Q: What does HSE06 give for Ga substituting for Sn in RbSnBi (P63mc) (1 in 8) (remark: doubtful)?
A: The M$_{tot}$ per cell is 0.500 Bohr magnetons and the largest atomic spin magnetic moment is 0.087 Bohr magnetons.

Q: What does r2SCAN give for Mn$_{2}$CoPtNi$_{8}$ (#10)?
A: The a is 5.079 angstrom, the length of lattice vector b is 3.571 angstrom, the c lattice constant is 8.012 angstrom and the angle β between the conventional lattice vectors a and c is 108.2 deg.

Task: estimate the PBEsol result for the (11-20) surface plane of rhombohedral RbLi₂BiCl₆ (R-3) (thickness t = 6.6 Å) (remark: doubtful: the cells may differ in a second way, such as a distortion that only some of them made, so their differences needn't come from the stated change).
Answer: E$_{vac}$ − E$_{CBM}$ 3.46 eV

Task: estimate the HSE06 result for neutral Ge on the I site (site 1 of 2) in Sr$_{4}$GeTeI$_{2}$ (#10) (32-atom cell).
Answer: calculated width of the largest electronic gap close to E$_{F}$ 0.347 eV, calculated E$_{gap}$ (HOMO-LUMO) 0.069 eV and largest atomic spin magnetic moment 0.750 Bohr magnetons

Q: What does HSEsol give for mercury selenide (HgSe) (#59)?
A: The calculated band gap is 0.30 eV.
In experiments on HgSe (F-43m), the band gap is 0.0 eV (zero-gap material).

Q: What does LDA give for a (100) slab of Ca$_{2}$Zr$_{3}$O$_{8}$ (#12) (15.7 Å film)?
A: The E$_{vac}$ − E$_{CBM}$ is 0.67 eV.

Task: estimate the HSE06 result for Mg$_{2}$AgAlS$_{4}$ (#121).
Answer: ΔH$_{f}$ -1.25 eV/atom

Q: What does rVV10 give for I substituting for Te (next to 3 Sb) in GeSb2Se2Te2 (Cm) (1 in 12)?
A: The a is 7.343 angstrom, the length of lattice vector b is 4.252 angstrom, the c lattice constant is 27.24 angstrom, the mean dopant–neighbour distance over the 3 closest atoms is 3.248 angstrom and the per-atom volume change ΔV/V$_{0}$ is 0.981 %.